We ran r2SCAN+rVV10 on tetraisopropoxohafnium adsorbed on a full inhibitor layer of aniline (bound by aniline → C6H6N* + ½ H2; 5.4 per nm²) on clean Cu(111) (in-plane cell area 1.48 nm²) (remark: not checked against measurements) and found that its E$_{ads}$ of the molecule (negative = bound) is -0.81 eV.